Simulation summary

| formula | system | method | remark | Hirshfeld spin moment of Rh [μ_B] | total spin magnetic moment [μ_B] |
|---|---|---|---|---|---|
| Rh single atom + V_Se(top) + V_Se(bottom), nearest pair, in free-standing 1T-HfSe2 monolayer | where it lands | r2SCAN+rVV10 | the spin state depends on the k-mesh | 0.01 | 1 |
| isolated Rh atom on defective free-standing ML 1T-TiS2 (one V_S, upper S sublayer) | where it lands from below | r2SCAN+rVV10 | the spin state depends on the k-mesh | 0.00 | 0 |
| Rh single atom + V_S(top) + V_S(bottom), nearest pair, in free-standing 1T-ZrS2 monolayer | where it lands | r2SCAN+rVV10 | the spin state depends on the k-mesh | 0.00 | 1 |
| Rh adatom on free-standing 1L 1H-TaS2 with one top-face S atom exchanged for O | at its deepest site | rev-vdW-DF2 | - | 0.00 | 0 |